First-principles data

According to r2SCAN meta-GGA, the (010) facet of O3 Pb1 S1 (P2$_{1}$/m) (5.3 Å film) has an E$_{vac}$ − E$_{VBM}$ of 6.4 eV.

At the r2SCAN meta-GGA level, the (11$\bar{2}$0) facet of In1 S2 Sc1 (P6$_{3}$/mmc) (3.7 Å film) shows an electron affinity (EA) of 3.4 eV.

According to DFT-LDA, the (100) facet of Ge2 Sr1 Zn2 (P4/nmm) (8.7 Å film) has a density of states N(E) averaged over approximately E$_{F}$ ± 0.2 eV of 0.332 states/eV per atom.

According to HISS, the (001) surface of Ni3Ge4 (C2/m) (14.0 Å film) (remark: doubtful: it includes the strain energy of another functional's geometry) has a surface formation energy of 1.3 J/m2.

According to DFT (PBEsol), the Rb$_\text{Cs}^{×}$ defect in Cs2 F6 Ga1 Rb1 (Fm$\bar{3}$m) (40-atom cell, from the pure elements) has a formation energy of 0.2 eV.

According to DFT-LDA, Bi2 Cs1 Pt1 Rb1 (Cmcm) (remark: doubtful: it includes the strain energy of another functional's geometry) has an E$_{form}$ of -0.4 eV atom⁻¹.

At the r²SCAN+SOC level, the (110) facet of In1 Nb1 Ti2 (P4/mmm) (4.7 Å film) shows a surface formation energy of 1.8 J/m2.

At the DFT (PBEsol) level, the Sb$_\text{Ge}$ defect (site 1 of 5) in Ge5 Si7 (Pm) (1 in 10) shows a substitution energy of 1.0 eV.

At the HSE06 hybrid DFT level, the (110) facet of Fe1 Ga1 Hf1 Ru1 (F$\bar{4}$3m) (4.3 Å film) shows a magnetic moment of 0.7 μ_B/atom.

At the HSE06 hybrid DFT level, the V$_\text{In}^{×}$ defect in ordered In$_{0.5}$Al$_{0.5}$I$_{2}$ (P2$_{1}$/m) (24-atom cell, from the pure elements) (remark: doubtful: it includes the strain energy of another functional's geometry) shows a formation energy of 1.3 eV.

At the HSEsol level, the P$_\text{N}$ defect (next to 6 Ti) in C1 N4 Nb1 Ti4 (R$\bar{3}$m) (25% P) shows a density of states N(E) averaged over approximately E$_{F}$ ± 0.4 eV of 0.306 states/eV per atom.

At the DFT (PBEsol) level, a slab cut parallel to the (10$\bar{1}$0) plane of Ir3 Mg2 Sb1 (about 8 Å thick (on the ordered crystal's own axes)) shows an electron work function of 4.2 eV.

According to HSE06 hybrid DFT, Ag substituting for In (site 1 of 2) in Au4In3Sb (I4/mmm) (1 in 12) (remark: doubtful) has a density of states N(E) averaged over approximately E$_{F}$ ± 0.4 eV of 0.280 states/eV per atom.

At the SCAN+rVV10 level, the Zr$_\text{W}$ defect in Al1 O4 W1 (Cmmm) (1 in 4) (remark: doubtful: the cells may differ in a second way, such as a distortion that only some of them made, so their differences needn't come from the stated change) shows a density of states N(E) averaged over approximately E$_{F}$ ± 0.4 eV of 0.004 states/eV per atom.

At the r2SCAN meta-GGA level, the (110) facet of In2 Mg4 N1 (I4$_{1}$/amd) (7.7 Å film) (remark: doubtful) shows a density of states N(E) averaged over approximately E$_{F}$ ± 0.2 eV of 0.386 states/eV per atom.

At the MACE-MPA-0 (machine-learned potential) level, the (110) facet of ordered CdSe$_{0.5}$Te$_{0.5}$ (Pmc2$_{1}$) (11.5 Å film) shows a surface formation energy of 0.2 J/m2.

At the SevenNet-l3i5 (machine-learned potential) level, Ta1 V2 W3 (P4/mmm) shows a cell volume per atom of 15 A^3/atom.

According to SOGGA, the Cu$_\text{i}^{×}$ defect in Al7 Cu2 La1 Y2 (C2/m) (36-atom cell, from the pure elements) (remark: doubtful: it includes the strain energy of another functional's geometry) has a formation energy of 2.1 eV.

According to DFT (PBEsol), Zr3NbRu (R3m) has a density of states N(E) averaged over approximately E$_{F}$ ± 0.4 eV of 0.936 states/eV per atom and an energy relative to the composition-weighted average of Zr$_{4}$Ru and Nb$_{4}$Ru in their R$\bar{3}$m forms of 4.612 meV per atom.

According to r2SCAN meta-GGA, the (11-20) surface of ScCo2ZnGe2 (P-3m1) (7.9 Å film) has an electron work function of 4.5 eV.

According to HSE06 hybrid DFT, the Au$_\text{Si}$ defect in orthorhombic ZnSiN$_{2}$ (Pna2$_{1}$) (1 in 8) has a lattice parameter along the a axis of 5.328 Å, a lattice constant b of 6.309 Å, a cell parameter along the c axis of 5.086 Å, a doped-site bond distance d$_{avg}$, averaged over the 4 nearest neighbours of 2.083 Å and a volume change per atom of 3.768 %.

At the HSE06 hybrid DFT level, the (11$\bar{2}$0) facet of Cd3 Se2 Te3 Zn2 (R3m) (8.7 Å film) shows an electron affinity (EA) of 3.7 eV.

According to r2SCAN meta-GGA, the V$_\text{Ga}^{×}$ defect (next to 3 Ga, 2 Pt and 4 Zr) in Ga2 Pt1 Zr1 (Pnma) (32-atom cell, from the pure elements) has a formation energy of 2.1 eV.

According to HSE06 hybrid DFT, Ti substituting for Ca in Ca2ScRh7P3 (I-4m2) (1 in 4) has a density of states N(E) averaged over approximately E$_{F}$ ± 0.4 eV of 0.443 states/eV per atom.